Calculated properties

compound; case; theory; remark; thermochemical threshold energy at 0 K [eV]
gas-phase electron–FeI2(CO)3 collision process yielding the FeI(CO)3⁺ fragment ion, a neutral I atom and 2 free electrons; -; PBE0-D3(BJ)//ωB97X-D3(BJ); "not checked against measurements; a ground state's spin is unsure"; 9.43
gas-phase dissociative electron attachment e⁻ + Zr(OMe)4(NH3) → Zr(OMe)3(NH3) + OCH3⁻; -; ωB97M-V//ωB97X-D3(BJ); not checked against measurements; 3.35
gas-phase dissociative electron attachment e⁻ + Te(vinyl) → Te + C2H3⁻; -; B2GP-PLYP-D3(BJ)//ωB97X-D3(BJ); not checked against measurements; 2.04
I-loss channel forming Mn(CO)2⁻ in DEA to gaseous MnI(CO)2; -; CCSD(T)//ωB97X-D3(BJ); "not checked against measurements; a ground state's spin is unsure"; 2.43
gas-phase ion-pair formation e⁻ + HfCl3(NHMe) → HfCl2(NHMe)⁺ + Cl⁻ + e⁻; -; CCSD(T)//ωB97X-D3(BJ); not checked against measurements; 8.68
gas-phase ion-pair formation e⁻ + Al(O)Me → AlMe⁺ + O⁻ + e⁻; -; ωB97M-V//ωB97X-D3(BJ); not checked against measurements; 11.40
the gas-phase dissociative electron attachment e⁻ + CH2tBu → tBu⁻ + CH2; parent molecule: neopentyl radical; r2SCAN-D4//ωB97X-D3(BJ); not checked against measurements; 3.94
gas-phase ion-pair dissociation e⁻ + PbCl4 → PbCl3⁺ + Cl⁻ + e⁻; -; PBE0-D3(BJ)//ωB97X-D3(BJ); not checked against measurements; 8.24
the gas-phase dissociative ionization e⁻ + SiF3(OMe) → SiF3⁺ + OCH3 + 2 e⁻; -; r2SCAN-D4//ωB97X-D3(BJ); not checked against measurements; 14.29
gas-phase dissociative electron attachment e⁻ + CuF(vtms) → Cu(vtms)⁻ (as loosely held pieces) + F; vtms: vinyltrimethylsilane; r2SCAN-D4//ωB97X-D3(BJ); not checked against measurements; 5.09
gas-phase dissociative ionization e⁻ + Ru(CO)3(CNMe) → Ru(CO)3 + CNMe⁺ + 2 e⁻; CNMe: methyl isocyanide; B2GP-PLYP-D3(BJ)//ωB97X-D3(BJ); not checked against measurements; 13.42
gas-phase dissociative electron attachment e⁻ + 1-C6H12 → CH2CHCH2CH2⁻ + C2H5; parent molecule: 1-hexene; B2GP-PLYP-D3(BJ)//ωB97X-D3(BJ); not checked against measurements; 3.58
H-loss channel forming O2CH⁻ in DEA to gaseous HCOOH; parent molecule: formic acid; PBE0-D3(BJ)//ωB97X-D3(BJ); not checked against measurements; 1.21
gas-phase dissociative electron attachment e⁻ + ZnEtPh → ZnEt⁻ + Ph; -; PBE0-D3(BJ)//ωB97X-D3(BJ); not checked against measurements; 2.62
gas-phase electron-impact dissociative ionization RuOCl2 + e⁻ → Cl⁺ + RuOCl + 2e⁻; -; r2SCAN-D4//ωB97X-D3(BJ); "not checked against measurements; a ground state's spin is unsure"; 16.65
gas-phase dissociative electron attachment e⁻ + BMe(NEt2) → B(NEt2) + CH3⁻; -; CCSD(T)//ωB97X-D3(BJ); not checked against measurements; 2.75
gas-phase dissociative electron attachment e⁻ + PH2(SiMe3) → PH(SiMe3) + H⁻; -; ωB97M-V//ωB97X-D3(BJ); not checked against measurements; 2.73
the gas-phase ion-pair formation e⁻ + MgH(NMe2) → MgH⁺ + NMe2⁻ + e⁻; -; CCSD(T)//ωB97X-D3(BJ); not checked against measurements; 9.43
gas-phase dissociative electron attachment e⁻ + Ru(EtCp)Me → Ru(EtCp)⁻ + CH3; -; B2GP-PLYP-D3(BJ)//ωB97X-D3(BJ); "not checked against measurements; a ground state's spin is unsure"; 2.52
Br-loss channel forming GeCl3⁻ in DEA to gaseous GeCl3Br; -; B2GP-PLYP-D3(BJ)//ωB97X-D3(BJ); not checked against measurements; -0.61
the gas-phase ion-pair formation e⁻ + SiBr3 → SiBr2⁺ + Br⁻ + e⁻; -; CCSD(T)//ωB97X-D3(BJ); not checked against measurements; 8.11
the gas-phase dissociative ionization e⁻ + InEt2(hmds) → InEt2⁺ + hmds + 2 e⁻; hmds: bis(trimethylsilyl)amido; ωB97M-V//ωB97X-D3(BJ); not checked against measurements; 9.39
gas-phase ion-pair formation e⁻ + W(NtBu)2(NMe2)2 → W(NtBu)(NMe2)2⁺ + NtBu⁻ + e⁻; -; PBE0-D3(BJ)//ωB97X-D3(BJ); not checked against measurements; 10.73
the gas-phase ion-pair formation e⁻ + W(OH)2 → W(OH)⁺ + OH⁻ + e⁻; -; B2GP-PLYP-D3(BJ)//ωB97X-D3(BJ); "not checked against measurements; a ground state's spin is unsure"; 11.13